At the PBEsol+DMFT level, the (110) surface plane of MgMnRhPt [F4̄3m, cubic] (8.6 Å film) shows a largest local d moment surviving at long times in the paramagnet of 4.017 Bohr magnetons and a largest equal-time local magnetic moment of any d shell of 4.106 Bohr magnetons.

At the PBEsol+DMFT level, Cr₃Ru [P4/mmm, tetragonal] shows a largest local d moment surviving at long times in the paramagnet of 0.598 Bohr magnetons, a largest equal-time local magnetic moment of any d shell of 2.155 Bohr magnetons and a quasiparticle mass enhancement of 1.506.

According to PBEsol+DMFT, a (100) film of CoPt2Ni4 (about 8 Å thick (on the ordered crystal's own axes), with Au for the outermost Pt) has a largest local d moment surviving at long times in the paramagnet of 1.677 Bohr magnetons and a largest equal-time local magnetic moment of any d shell of 1.896 Bohr magnetons.

According to PBEsol+DMFT, a neutral Sr vacancy in BaSrCoWO6 [F-43m] (40-atom cell) (remark: not the ground state; doubtful: the run may have ended in a false, metastable or unconverged electronic or spin state) has a largest local d moment surviving at long times in the paramagnet of 3.760 Bohr magnetons and a largest equal-time local magnetic moment of any d shell of 3.794 Bohr magnetons.

At the PBEsol+DMFT level, a neutral Te-on-Mo antisite (3-fold site) in Mo3VS4Te4 [Imm2] (24-atom cell) shows a largest local d moment surviving at long times in the paramagnet of 0.361 Bohr magnetons and a largest equal-time local magnetic moment of any d shell of 1.886 Bohr magnetons.

At the PBEsol+DMFT level, the Cl_Se defect (next to 1 Mo and 2 V) in MoVSe₄ [Pmma, orthorhombic] (12.5% Cl) shows a largest local d moment surviving at long times in the paramagnet of 0.459 Bohr magnetons and a largest equal-time local magnetic moment of any d shell of 1.882 Bohr magnetons.

According to PBEsol+DMFT, the (100) surface plane of CaMnNiP₂ [I4̄m2, tetragonal] (3.8 Å film) has a largest local d moment surviving at long times in the paramagnet of 3.245 Bohr magnetons and a largest equal-time local magnetic moment of any d shell of 3.427 Bohr magnetons.

According to PBEsol+DMFT, the (001) surface plane of Ba₂MnO₄ [I4/mmm, tetragonal] (13.1 Å film) (remark: not the ground state) has a largest local d moment surviving at long times in the paramagnet of 2.968 Bohr magnetons and a largest equal-time local magnetic moment of any d shell of 3.171 Bohr magnetons.

At the PBEsol+DMFT level, the Co_Fe defect (next to 4 Fe and 8 Ni) in MnFe₆PtNi₂ [P4mm, tetragonal] (8.33% Co) shows a largest local d moment surviving at long times in the paramagnet of 3.305 Bohr magnetons and a largest equal-time local magnetic moment of any d shell of 3.544 Bohr magnetons.

According to PBEsol+DMFT, MnGaGe [P4/nmm, tetragonal] has a largest local d moment surviving at long times in the paramagnet of 2.438 Bohr magnetons and a largest equal-time local magnetic moment of any d shell of 2.922 Bohr magnetons.

At the PBEsol+DMFT level, Ni₃InN [Pm3̄m, cubic] shows a largest local d moment surviving at long times in the paramagnet of 0.028 Bohr magnetons and a largest equal-time local magnetic moment of any d shell of 1.016 Bohr magnetons.

According to PBEsol+DMFT, Ca₂IrRh₃ [R3̄m, rhombohedral] has a largest local d moment surviving at long times in the paramagnet of 0.120 Bohr magnetons, a largest equal-time local magnetic moment of any d shell of 1.176 Bohr magnetons and a quasiparticle mass enhancement of 1.151.

At the PBEsol+DMFT level, MnRuCoSn [F4̄3m, cubic] shows a largest local d moment surviving at long times in the paramagnet of 3.566 Bohr magnetons and a largest equal-time local magnetic moment of any d shell of 3.726 Bohr magnetons.

According to PBEsol+DMFT, Mn11Si5 [Pm-3m] has a largest local d moment surviving at long times in the paramagnet of 2.248 Bohr magnetons and a largest equal-time local magnetic moment of any d shell of 2.712 Bohr magnetons.

According to PBEsol+DMFT, SrCaCu₂Cl₈ [I422, tetragonal] has a largest local d moment surviving at long times in the paramagnet of 0.808 Bohr magnetons and a largest equal-time local magnetic moment of any d shell of 0.906 Bohr magnetons.

According to PBEsol+DMFT, the Ca_Mo defect in wolframite-type NiMoO₄ (12.5% Ca) (remark: not the ground state) has a largest local d moment surviving at long times in the paramagnet of 1.790 Bohr magnetons and a largest equal-time local magnetic moment of any d shell of 1.856 Bohr magnetons.

At the PBEsol+DMFT level, WRhPt [Imm2, orthorhombic] shows a largest local d moment surviving at long times in the paramagnet of 0.000 Bohr magnetons, a largest equal-time local magnetic moment of any d shell of 1.254 Bohr magnetons and a quasiparticle mass enhancement of 1.048.

At the PBEsol+DMFT level, CuSiF₆ [P1̄, triclinic] shows a largest local d moment surviving at long times in the paramagnet of 0.972 Bohr magnetons and a largest equal-time local magnetic moment of any d shell of 0.986 Bohr magnetons.

At the PBEsol+DMFT level, the neutral Hᵢ defect in edgarite (Nb₃FeS₆) [P6₃22, hexagonal] (40-atom cell) shows a largest local d moment surviving at long times in the paramagnet of 2.729 Bohr magnetons and a largest equal-time local magnetic moment of any d shell of 2.905 Bohr magnetons.

According to PBEsol+DMFT, the neutral Va_K defect in K₂BaCuN₆O₁₂ [Fmmm, orthorhombic] (44-atom cell) has a largest local d moment surviving at long times in the paramagnet of 0.164 Bohr magnetons and a largest equal-time local magnetic moment of any d shell of 0.520 Bohr magnetons.

According to PBEsol+DMFT, the neutral Va_Tl defect in PdAgTl₂Cl₆ [Fm3̄m, cubic] (40-atom cell) has a largest local d moment surviving at long times in the paramagnet of 0.194 Bohr magnetons and a largest equal-time local magnetic moment of any d shell of 1.051 Bohr magnetons.

At the PBEsol+DMFT level, Sc₂Ni₃Cu₃ [R32, rhombohedral] shows a largest local d moment surviving at long times in the paramagnet of 0.052 Bohr magnetons, a largest equal-time local magnetic moment of any d shell of 0.977 Bohr magnetons and a quasiparticle mass enhancement of 1.163.

At the PBEsol+DMFT level, the (112̄0) surface plane of MnFe [P6̄m2, hexagonal] (4.9 Å film) shows a largest local d moment surviving at long times in the paramagnet of 3.101 Bohr magnetons and a largest equal-time local magnetic moment of any d shell of 3.389 Bohr magnetons.

At the PBEsol+DMFT level, Mn substituting for Pd (4-fold site) in Pd6Ge2S [P-62m] (8.33% Mn) shows a largest local d moment surviving at long times in the paramagnet of 2.069 Bohr magnetons and a largest equal-time local magnetic moment of any d shell of 2.740 Bohr magnetons.